Calculated properties

When a W atom occupying a Ga lattice site in zinc-blende GaP (charge +1, spin 1, about Td symmetry, nucleus: Ga with 4 P at 2.35 to 2.40 Å, 3.89 Å from the atom with the most spin, mean of 12 alike) is calculated with DD-PBE0 on HSE06 geometries (remark: the isotropic part lacks core polarization), the isotropic hyperfine parameter a(⁶⁹Ga) is 60.6 MHz and the anisotropic part (A∥ − a_iso)/2 of the ⁶⁹Ga hyperfine interaction is 3.83 MHz.

We ran r²SCAN on HSE06 geometries on Ag on Ga's site in wurtzite GaN (space group P63mc) (charge +1, spin 3/2, about C3v symmetry, nucleus: Ga with 4 N at 1.93 to 1.95 Å, 3.24 Å from the atom with the most spin, mean of 6 alike) (remark: the isotropic part lacks core polarization; in a test radical the isotropic part was over 25% off the all-electron value) and found that its isotropic hyperfine parameter a(⁶⁹Ga) is -25.7 MHz and its anisotropic part (A∥ − a_iso)/2 of the ⁶⁹Ga hyperfine interaction is 0.65 MHz.

We ran DD-PBE0 on HSE06 geometries on an As-on-Ga antisite defect next to the Ga vacancy in zinc-blende GaAs (space group F-43m) (charge -2, spin 1/2, about Cs symmetry, nucleus: Ga with 4 As at 2.44 to 2.49 Å, 10.07 Å from the atom with the most spin) (remark: rough, as it's sensitive to the k-mesh; the isotropic part lacks core polarization) and found that its isotropic hyperfine parameter a(⁶⁹Ga) is 42.5 MHz and its anisotropic part (A∥ − a_iso)/2 of the ⁶⁹Ga hyperfine interaction is 1.99 MHz.

We ran PBEsol on HSE06 geometries on Ca on Ga's site next to In on Ga's site in β-Ga2O3 (space group C2/m) (charge 0, spin 1/2, on the Ga site with 6 O at a mean 2.00 Å and the Ga site with 6 O at a mean 2.00 Å, about C1 symmetry, nucleus: Ga with 6 O at 1.93 to 2.06 Å, 2.06 Å from the atom with the most spin) (remark: the isotropic part lacks core polarization) and found that its isotropic hyperfine parameter a(⁶⁹Ga) is -37.2 MHz and its anisotropic part (A∥ − a_iso)/2 of the ⁶⁹Ga hyperfine interaction is -0.26 MHz.